DFT results

We ran r²SCAN+rVV10 on the reaction CH3* + H* → CH2* + H2(g) (elimination from an adsorbed fragment; the group's H leaves with the other site's H, and its C atom bonds to that site) at two neighbouring top atoms (Si-CH3 and Si-H) on otherwise hydrogen-terminated 4H-SiC(0001) surface (A_cell = 0.98 nm²) and found that its d(C–Si) of the new bond in the product is 1.99 Å.